First-principles data

Within HSE12s, B1 In1 N2 (P$\bar{6}$m2) (on the lattice of GaBN2) is found to have a calculated E$_{gap}$ of 0.0 eV. Ca1 Mg2 S3 (C2/m) was studied in PBEsol (remark: doubtful), where its effective mass of electrons equals 0.44 mₑ. C2 Fe1 Sc1 (Amm2) was studied in MACE-MPA-0 (machine-learned potential), where its heat of formation equals -0.3 eV/atom. BaRu2Ga5 (Immm) (+0.5% biaxial strain in the (001) plane) was studied in r2SCAN, where its a-axis lattice constant equals 4.315 angstrom, its b lattice parameter equals 7.153 angstrom, its unit cell dimension c equals 10.95 angstrom, its mass per unit volume equals 6.758 g/cm^3, its average nearest-neighbor distance ⟨d$_{NN}$⟩ equals 2.575 angstrom and its shortest center-to-vertex distance in the Ga coordination polyhedron equals 2.355 angstrom.